Calculated properties

Within DFT (PBEsol), an orthorhombic In1 N3 Sc2(010) slab (Pmmn, orthorhombic) (t_film = 9.1 Å) is found to have a conduction band minimum below the vacuum level of 2.96 eV. Within N12-SX, monoclinic Al2 Rb2 S3 Se1 (Pm, monoclinic) is found to have a calculated E_gap of 4.12 eV. A (001) film of ScPdIn2 (about 11 Å thick (on the ordered crystal's own axes), with Mg for the outermost In) was studied in optB88-vdW, where its density of states N(E) averaged over approximately E_F ± 0.2 eV equals 0.687 states/eV per atom. A neutral In-on-Al antisite defect (site 2 of 2) in monoclinic Al2 In1 N7 Sc4 (Cm, monoclinic) (supercell size: 42 atoms) was studied in optB88-vdW, where its calculated largest energy gap near the Fermi level equals 1.098 eV and its calculated electronic gap between occupied and empty levels equals 1.098 eV. Within DFT (PBEsol), CsAu3Se2 (C2/m) is found to have a compression modulus of 13 GPa. tetragonal F1 Mn1 Ra1 Sb1 (P4/nmm, tetragonal) was studied in HSE06 hybrid DFT (remark: not the ground state; doubtful: it includes the strain energy of another functional's geometry), where its ΔE_f equals -1.83 eV/atom. A neutral vanadium-on-Si antisite defect (next to 2 Hf, 2 Si, 2 Ti and 2 V) in triclinic Hf1 Si8 Ti2 V1 (P1, triclinic) (supercell size: 36 atoms) was studied in r2SCAN meta-GGA, where its average nearest-neighbor outward relaxation at the defect site equals -0.025 Å and its largest atomic shift in the host crystal equals 0.326 Å. Within HSE06 hybrid DFT, a neutral Ge-on-Pd antisite (next to 4 Ge, 4 Ni, 4 Pd and 1 Si) in Pd2Ni2GeSi (P4mm) (24-atom cell, from the pure elements) (remark: doubtful: it includes the strain energy of another functional's geometry) is found to have a formation energy of 3.38 eV.